Relaxed structures from a DFT study of the reaction IrCl(CO)3* → Ir(CO)3* + Cl* on Si-terminated IrSi(011) (axes b < a < c) precovered with 7.6 Cl per nm²

They can include metastable forms and reference structures, such as a clean host or a free molecule. Learned potentials proposed many of the starting structures, and made any amorphous part.

A slab (Cl12Ir48Si48), relaxed in rev-vdW-DF2 with the first 48 atoms held:
108
Lattice="13.176 0 0 -5.5698 11.9409 0 0 0 25" pbc="T T F"
Si 6.923 2.416 6
Si -0.296 2.818 6
Si 2.237 5.401 6
Si 8.194 5.803 6
Si -2.449 8.386 6
Si 3.507 8.788 6
Si 6.04 11.371 6
Si -1.179 11.774 6
Ir 0.398 0.6 6.788
Ir 4.62 2.107 6.788
Ir 8.888 3.585 6.788
Ir -0.066 5.092 6.788
Ir 4.201 6.571 6.788
Ir 8.423 8.078 6.788
Ir -0.485 9.556 6.788
Ir 3.737 11.063 6.788
Ir 6.696 0.194 7.05
Ir 10.963 1.672 7.05
Ir 2.009 3.179 7.05
Ir 6.277 4.657 7.05
Ir -2.677 6.164 7.05
Ir 1.59 7.643 7.05
Ir 5.812 9.15 7.05
Ir -3.096 10.628 7.05
Si 2.703 0.961 7.837
Si 8.66 1.364 7.837
Si 11.193 3.947 7.837
Si 3.973 4.349 7.837
Si 6.506 6.932 7.837
Si -0.713 7.334 7.837
Si 1.82 9.917 7.837
Si 7.777 10.319 7.837
Si 12.434 0.724 8.916
Si 5.215 1.126 8.916
Si 7.747 3.709 8.916
Si 0.528 4.111 8.916
Si 3.061 6.694 8.916
Si 9.018 7.096 8.916
Si -1.625 9.68 8.916
Si 4.331 10.082 8.916
Ir 10.131 0.415 9.704
Ir 1.222 1.894 9.704
Ir 5.444 3.401 9.704
Ir 9.712 4.879 9.704
Ir 0.758 6.386 9.704
Ir 5.025 7.864 9.704
Ir -3.929 9.371 9.704
Ir 0.339 10.849 9.704
Ir 3.314 0 9.944
Ir 7.516 1.511 9.895
Ir -1.381 2.979 9.892
Ir 2.839 4.49 9.948
Ir 2.436 8.938 9.884
Ir 6.634 10.459 9.879
Ir 7.129 5.964 9.97
Ir -1.843 7.482 10.007
Si 9.482 2.65 10.741
Si 7.32 8.245 10.731
Si 0.165 8.637 10.717
Si 2.603 11.245 10.722
Si -4.556 11.605 10.729
Si 3.511 2.286 10.75
Si -1.178 5.252 10.778
Si 4.851 5.628 10.751
Si -3.305 8.435 11.836
Si 0.105 2.106 11.851
Si 6.119 2.506 11.876
Si 8.657 5.07 11.853
Si 1.408 5.52 11.871
Si 3.912 8.061 11.907
Si -0.704 11.091 11.877
Si 5.206 11.456 11.896
Ir 5.936 9.225 12.439
Ir 10.981 1.834 12.468
Ir 1.593 7.83 12.505
Ir -3.052 10.744 12.525
Ir 6.871 0.31 12.565
Ir 2.091 3.275 12.563
Ir 6.344 4.789 12.634
Ir 3.684 5.815 12.725
Ir -2.598 6.247 12.672
Ir 3.29 10.275 12.707
Ir 7.49 11.815 12.736
Ir 4.181 1.349 12.753
Ir -0.514 4.357 12.84
Ir -1.01 8.813 12.77
Ir 8.45 2.86 12.895
Ir 7.957 7.345 12.859
Si 9.117 0.597 13.622
Si 1.885 0.943 13.603
Si 4.318 3.604 13.631
Si 5.61 7.038 13.617
Si 8.007 9.625 13.648
Si 1.026 9.985 13.602
Si 10.473 3.89 13.737
Si -0.259 6.66 13.658
Cl -2.255 9.749 14.649
Cl 0.878 3.588 14.703
Cl 7.177 3.787 14.744
Cl 9.318 6.602 14.758
Cl 9.5 0.38 15.641
Cl 2.104 0.815 15.66
Cl 4.141 3.744 15.69
Cl -0.092 6.689 15.716
Cl 5.316 7.237 15.653
Cl 7.8 9.806 15.695
Cl 0.997 10.168 15.658
Cl 10.579 3.797 15.8
